[hybrid DFT (HSE06)] NbRu4CuAl4 (010) surface (space group Amm2), 6.3 Å film: work function Φ = 4.67 eV
[DFT (r2SCAN)] Ag2ZnF5 (space group Cc), mercury-for-zinc substitution, 1 in 4: energy of substitution = 2.99 eV
[HSEsol] KSmF4 (space group Pnma), (001) surface, 7.7 Å film: ionization potential (IP) = 7.76 eV
[DFT (PBEsol)] Hf5TaFe4 (space group P4/mmm): cell parameter a = 3.108 Å, lattice parameter c = 16.34 Å, crystal density = 13.65 g/cc, mean nearest-neighbour distance = 2.713 Å, shortest interatomic distance d_min = 2.683 Å
[PET-MAD-S 1.6 (machine-learned potential)] HfNb4C3 (space group P63/mmc): elastic tensor component C44 = 63.77 GPa, Poisson's ratio (Voigt–Reuss–Hill average) = 0.294
[DFT (PBEsol)] CaHfO3 (11-20) surface (space group R-3), 8.3 Å film: surface energy per unit area = 1.31 J m⁻²
[r2SCAN+SOC] ScIrGa (space group Pnma): density of states within about 0.4 eV of the Fermi energy = 0.499 states/eV per atom
[DFT (r2SCAN)] Sc2RuAl3 (space group P63/mmc), (10-10) surface, 13.7 Å film: work function Φ = 3.54 eV
[SOGGA] MnFe2CoNi2 (space group P4/mmm) (remark: doubtful: it includes the strain energy of another functional's geometry): enthalpy of formation = 0.03 eV/atom
[DFT (LDA)] ZrSHBr (space group R3m), 2D form, 2 layers: calculated E_g = 0.53 eV
[DFT (r2SCAN)] MgCd3S3Se (space group P1), copper-for-cadmium substitution (next to 3 S and 1 Se), 1 in 12: energy of substitution = 1.69 eV
[DFT (PBEsol)] Nb3B2 (space group P4/mbm): density of states within about 0.4 eV of the Fermi energy = 0.308 states/eV per atom
[TM] Ga2Al4P3Sb3 (space group Pm), neutral interstitial copper, 48-atom cell, from the pure elements (remark: doubtful: it includes the strain energy of another functional's geometry): formation enthalpy = 1.28 eV
[DFT (r2SCAN)] h-BN, 2D form, 1 layer: E_vac − E_CBM = 0.80 eV [lab value: BN (cubic, F-43m): electron affinity -0.3 eV]
[DFT (LDA)] In4P2AsSb (space group Cm), selenium-for-arsenic substitution (site 2 of 2), 1 in 6 (remark: doubtful: it includes the strain energy of another functional's geometry): energy of substitution = -0.08 eV
[DFT (r2SCAN)] Mg2B (space group P-3m1): K_0 = 69 GPa
[vdW-DF2] SrIn2Bi (space group Pmmn), (100) surface, 4.9 Å film (remark: doubtful: it includes the strain energy of another functional's geometry): surface energy per unit area = 0.22 J m⁻²
[GLLB-SC] HfSHBr (space group R3m): harmonic mean of the directional hole effective masses = 0.922 m0
[HSEsol] TiTa2NbC4 (110) surface (space group P4mm), 11.0 Å film: work function Φ = 3.62 eV
[hybrid DFT (HSE06)] ZrCoSi (space group Pnma), germanium-for-silicon substitution, 12.5% Ge: density of states within about 0.4 eV of the Fermi energy = 0.457 states/eV per atom
[DFT (PBEsol)] Sc4MgCdS8 (space group F-43m): mean atomic volume = 21.4 Å^3/atom
[DFT (r2SCAN)] MgSi2O5 (space group Cmcm): enthalpy of formation = -2.81 eV/atom
[hybrid DFT (HSE06)] Ba2ZnO3 (space group C2/c), antimony-for-zinc substitution, 1 in 4 (remark: doubtful: a missing or small moment may come from starting with too little spin, or none): calculated energy gap between occupied and unoccupied states = 0.000 eV
[DFT (r2SCAN)] Ti4TaGe3 (space group I4/mcm), neutral titanium monovacancy, 32-atom cell: mean outward displacement of first-shell atoms from the defect site = -0.004 Å, displacement d_max of the most displaced host atom = 0.116 Å
[TPSSh] Rh2O3(II)-type Al2O3: calculated largest eigenvalue gap in the neighborhood of the Fermi level = 6.844 eV, calculated energy gap between occupied and unoccupied states = 6.844 eV [lab value: Al2O3 (phase not stated): band gap 8.8 eV]
[AM05] Au4Cu3In (space group C2/m), neutral gold on the indium site, 32-atom cell, from the pure elements (remark: doubtful: it includes the strain energy of another functional's geometry): formation enthalpy = 0.51 eV
[r2SCAN+D3(BJ)-ATM] BaAgBiS3 (space group P21/m), (010) surface, 8.2 Å film: surface energy per unit area = 0.61 J m⁻²
[HSE12] Mg9In4 (space group I4/m), neutral In vacancy, 39-atom cell: density of states within about 0.4 eV of the Fermi energy = 0.334 states/eV per atom
[DFT (PBEsol)] Mg2Zn8Se8TeS (space group C2) (remark: doubtful: it relaxed to a cell whose proportions differ from the given one's by over 8%): mean atomic volume = 23.2 Å^3/atom
[PET-OMat-S (machine-learned potential)] Y3Pt2PdIn2Sn (010) surface (space group Amm2), 13.3 Å film: surface energy per unit area = 1.26 J m⁻²
[hybrid DFT (HSE06)] 2H-YCuO2 (space group P63/mmc), Mn substituting for Cu, 1 in 8: cell parameter a = 3.530 Å, lattice parameter c = 11.42 Å, average distance from the impurity site to the 2 nearest atoms = 1.854 Å, relative change in volume per atom = 0.472 %
[DFT (r2SCAN)] Ti2Ru2NiAl (space group P3m1), neutral aluminum on the titanium site (next to 3 Al, 3 Ni, 5 Ru and 3 Ti), 36-atom cell, from the pure elements: formation enthalpy = -0.43 eV